Calculated properties

orthorhombic Cs2PbClI3 in #71; DFT (PBEsol); calculated lowest direct bandgap: 1.828 eV
trigonal Cs2La2OSe3 in #156; B3LYP; calculated lowest direct bandgap: 3.337 eV